First-principles data

With r2SCAN+rVV10, we obtain for an isolated slab with 2 metal-atom layers built from bulk ferroelectric Pca21 HfO₂ in the (001) orientation (polar axis c, bare, faces named by its polarization as cut) (remark: this method missed its lab check; the film left that phase as it relaxed, and what it became depends on the search) an expansion (+) or contraction (−) of the 1–2 cation layer spacing relative to bulk (numbering starts at the face the polarization points toward) of 9.3 %.
Calculations on an isolated slab of 6 cation layers cleaved from bulk brookite TiO₂ parallel to (001) (indexed on a 9.2 × 5.4 × 5.1 Å cell, with 1 H2O taken up on each face per 50 Å² cell) with r2SCAN+rVV10 (remark: not checked against measurements) yield a surface relaxation of the metal-layer spacing d_1,2 compared with the bulk crystal (first layer outermost, mean of both surfaces) of -0.6 %, a surface relaxation of the metal-layer spacing d_2,3 compared with the bulk crystal (first layer outermost, mean of both surfaces) of 0.8 % and a surface relaxation of the metal-layer spacing d_3,4 compared with the bulk crystal (first layer outermost, mean of both surfaces) of -0.5 %.
With r2SCAN+rVV10, we obtain for an unsupported (110) nanosheet of 16 cation layers taken from cubic rock-salt AlN (Fm-3m) (bare) (remark: this method missed its lab check) a surface relaxation of the metal-layer spacing d_1,2 compared with the bulk crystal (first layer outermost, mean of both surfaces) of -15.6 %, a surface relaxation of the metal-layer spacing d_2,3 compared with the bulk crystal (first layer outermost, mean of both surfaces) of 9.0 %, a surface relaxation of the metal-layer spacing d_3,4 compared with the bulk crystal (first layer outermost, mean of both surfaces) of -3.5 %, a surface relaxation of the metal-layer spacing d_4,5 compared with the bulk crystal (first layer outermost, mean of both surfaces) of 1.7 %, a surface relaxation of the metal-layer spacing d_5,6 compared with the bulk crystal (first layer outermost, mean of both surfaces) of -0.7 % and a surface relaxation of the metal-layer spacing d_6,7 compared with the bulk crystal (first layer outermost, mean of both surfaces) of 0.4 %.
With r2SCAN+rVV10, we obtain for an m-Hf₀.₅Zr₀.₅O₂ (100) slab in vacuum (P21/c, 6 cation layers) (Hf and Zr in alternate planes, with 2 × (O added as a peroxide) on each face per 27 Å² cell) (remark: not checked against measurements) a surface relaxation of the metal-layer spacing d_1,2 compared with the bulk crystal (first layer outermost, mean of both surfaces) of 2.5 %, a surface relaxation of the metal-layer spacing d_2,3 compared with the bulk crystal (first layer outermost, mean of both surfaces) of 0.1 % and a surface relaxation of the metal-layer spacing d_3,4 compared with the bulk crystal (first layer outermost, mean of both surfaces) of 0.2 %.
Calculations on the 3-cation-layer free-standing (110) slab of α-PbO₂-structured SnO₂ (Pbcn) (indexed on a 4.7 × 5.7 × 5.2 Å cell, bare) with r2SCAN+rVV10 (remark: this method missed its lab check) yield a surface relaxation of the metal-layer spacing d_1,2 compared with the bulk crystal (first layer outermost, mean of both surfaces) of -0.9 %.
Calculations on an isolated slab with 8 metal-atom layers built from bulk ferroelectric Pca21 ZrO₂ in the (101) orientation (polar axis c, at -1.5% biaxial strain, with 1 × (OH⁻ added on the positive face and H⁺ added on the negative face) per 36 Å² cell) with r2SCAN+rVV10 (remark: not checked against measurements) yield an expansion (+) or contraction (−) of the 1–2 cation layer spacing relative to bulk (numbering starts at the face the polarization points toward) of -8.4 %, an expansion (+) or contraction (−) of the 2–3 cation layer spacing relative to bulk (numbering starts at the face the polarization points toward) of -0.4 %, an expansion (+) or contraction (−) of the 3–4 cation layer spacing relative to bulk (numbering starts at the face the polarization points toward) of 0.0 %, an expansion (+) or contraction (−) of the 4–5 cation layer spacing relative to bulk (numbering starts at the face the polarization points toward) of 0.2 %, an expansion (+) or contraction (−) of the 5–6 cation layer spacing relative to bulk (numbering starts at the face the polarization points toward) of -1.5 % and an expansion (+) or contraction (−) of the 6–7 cation layer spacing relative to bulk (numbering starts at the face the polarization points toward) of 4.6 %.
With r2SCAN+rVV10, we obtain for a free-standing fluorite (Fm-3m) CeO₂(110) slab with 4 cation layers (bare) (remark: this method missed its lab check) a surface relaxation of the metal-layer spacing d_1,2 compared with the bulk crystal (first layer outermost, mean of both surfaces) of -16.6 % and a surface relaxation of the metal-layer spacing d_2,3 compared with the bulk crystal (first layer outermost, mean of both surfaces) of 13.6 %.
With r2SCAN+rVV10, we obtain for a free-standing GeO₂(101) thin film (rutile, P42/mnm, 5 cation layers) (bare) (remark: this method missed its lab check) a surface relaxation of the metal-layer spacing d_1,2 compared with the bulk crystal (first layer outermost, mean of both surfaces) of -0.2 % and a surface relaxation of the metal-layer spacing d_2,3 compared with the bulk crystal (first layer outermost, mean of both surfaces) of 0.3 %.